First-principles data

ordered Sn0.5Si0.375Ge0.125 (P3m1), +0.75% (0001) biaxial strain
functional: r2SCAN meta-GGA
calculated smallest direct gap: 0.245 eV

CuC2N3 (Cmcm), +3.6% shear strain between [001] and [100]
functional: r2SCAN+D3(BJ)
remark: doubtful
hole mass (harmonic mean over directions): 1.012 m_e

Mg2AsBiO6 (R3), on the lattice of Mg2ScBiO6
functional: MACE-MPA-0 (machine-learned potential)
shear modulus (Hill average): 56.13 GPa
Young's modulus (Hill average): 145.8 GPa
elastic constant C11: 219.6 GPa
elastic constant C12: 92.80 GPa
elastic constant C13: 72.02 GPa
elastic constant C33: 182.9 GPa

PbGeP2 (I-42d)
functional: WC
formation energy: 0.11 eV per atom